Simulation summary

Crystal; Space group; Case; Method; Remark; Result
amorphous ternary oxide containing indium and gallium in a mole ratio of 1 to 5; -; "Ga atom (bonded to 4 O; 3.39 Å from the defect) at interstitial H (charge -1; as a hydroxyl; nearest metals Ga at 2.5 Å, Ga at 2.6 Å, Ga at 2.8 Å, Ga at 3.0 Å and Ga at 3.2 Å)"; HSE06 on r²SCAN geometries; "such values missed their lab check; a learned potential made the glass; metals trap two of the electrons, and in HSE06 such forms are almost never as stable as charge +1; includes a lasting rearrangement of the glass"; C_Q (e²qQ/h) of ⁷¹Ga -16.0 MHz
amorphous Al2O3 with 7.2 OH per nm²; -; "N atom (in NH; bonded to H, and to O of the surface; accepting an H bond from O) of reacted atomic N (turned into NH (with H from the slab, on O)), coverage 0.90 per nm²"; r²SCAN+rVV10; "one small patch, and a learned potential made the glass; the surface is metastable, as it has a lower form; other products may be lower"; "bond length d(N-H) 1.02 angstrom; d(N–O_surf) 1.33 angstrom; H···A distance as acceptor A in O–H···A 1.55 angstrom; height h above the top non-H atom of the adsorbate-free slab 0.1 angstrom"
ferroelectric orthorhombic (Pca2_1) Hf₀.₅Zr₀.₅O₂(001) sandwiched between RuAl(110) electrodes under short-circuit conditions; -; 8 cation planes thick, ordered alloy, CsCl-type RuAl strained to fit the film, abrupt single-domain model, polarization counted from cubic fluorite, with 1/2 O removed for each outermost cation at its top interface, polarized toward the top interface; PBEsol on r²SCAN+rVV10 geometries; not checked against measurements; internal electric field along the film normal (positive along the polarization) -0.2 MV/cm
MgO; No. 225; Al-Ti pair (Al_{Mg}–Ti_{Mg}), charge 0, spin 3/2, about C2v symmetry, nucleus: O with 1 Al at 1.91 Å, 4 Mg at 2.02 to 2.33 Å and 1 Ti at 2.23 Å, 2.23 Å from the atom with the most spin, mean of 2 alike; HSE06; -; l = 1 component of the spin population in the atom's PAW sphere 0.010 electrons